Crystal, Space group, System, Method, Remark, Result
rutile SnO2, P42/mnm, +0.8% uniaxial strain along [001], rigid-ion Morse (force field), -, energy difference ΔE with respect to the unstrained lattice 0.822 meV/atom; uniaxial stress (tension positive) 2.753 GPa
orthorhombic ordered W0.5Mo0.5N, "Pmm2, orthorhombic", +3% shear strain between [001] and [100], MACE-MPA-0 (machine-learned potential), -, energy difference ΔE with respect to the unstrained lattice 4.958 meV/atom; shear stress τ 5.371 GPa
orthorhombic SiO2 (silica), "Pna2_1, orthorhombic", +1.6% uniaxial strain along [001], GGA-PBEsol, -, energy difference ΔE with respect to the unstrained lattice 0.680 meV/atom; uniaxial stress (tension positive) 0.949 GPa
hexagonal Tl3ClBr2, "P-6m2, hexagonal", +2.25% shear strain between [0001] and [1-100], GGA-PBEsol, -, energy difference ΔE with respect to the unstrained lattice 0.687 meV/atom; shear stress τ 0.291 GPa
trigonal tellurium, "P3_221, trigonal", "+1.6% uniaxial strain along [1-100], other dimensions held", SevenNet-l3i5 (machine-learned potential), -, energy difference ΔE with respect to the unstrained lattice 0.761 meV/atom; uniaxial stress (tension positive) 0.413 GPa
tetragonal Pb3ZrTi2O9, "P4mm, tetragonal", "+2% biaxial strain in the (001) plane, other dimensions held", SevenNet-l3i5 (machine-learned potential), doubtful: it relaxed to a cell whose proportions differ from the given one's by over 8%, energy difference ΔE with respect to the unstrained lattice 8.613 meV/atom; average of the two in-plane principal stresses (tension taken as positive) 4.536 GPa
CsCl-type ruthenium monosilicide, -, -1.5% uniaxial strain along [001], GGA-PBEsol, -, energy difference ΔE with respect to the unstrained lattice 4.329 meV/atom; uniaxial stress (tension positive) -7.196 GPa
hexagonal MoSSe, "P-6m2, hexagonal", +3% biaxial strain in the (0001) plane, PBE+D3(BJ), -, energy difference ΔE with respect to the unstrained lattice 23.93 meV/atom; average of the two in-plane principal stresses (tension taken as positive) 6.766 GPa
orthorhombic W2MoSi6, "C222, orthorhombic", +2.4% biaxial strain in the (100) plane, r²SCAN, -, energy difference ΔE with respect to the unstrained lattice 24.24 meV/atom; average of the two in-plane principal stresses (tension taken as positive) 11.56 GPa
trigonal ZrSnSe4, "P-3m1, trigonal", "+2% biaxial strain in the (0001) plane, other dimensions held", r2SCAN+D3(BJ), -, energy difference ΔE with respect to the unstrained lattice 8.594 meV/atom; average of the two in-plane principal stresses (tension taken as positive) 2.611 GPa
cubic tungsten trioxide, -, +0.5% biaxial strain in the (001) plane, GGA-PBEsol, -, energy difference ΔE with respect to the unstrained lattice 1.314 meV/atom; average of the two in-plane principal stresses (tension taken as positive) 3.313 GPa
GeSe (germanium selenide), -, "free-standing 2D crystal, -2% biaxial strain in its plane", PET-OMAD-S (machine-learned potential), -, energy difference ΔE with respect to the unstrained lattice 7.144 meV/atom; mean in-plane 2D stress (positive = tensile) -1.500 N/m